First-principles data

Task: estimate the HSE06 result for TiW in Pmm2, no. 25 (remark: doubtful: the average over energy may be far from the value at the Fermi level itself, and can even change the other way).
Answer: density of states within about 0.2 eV of the Fermi level 0.456 states/eV per atom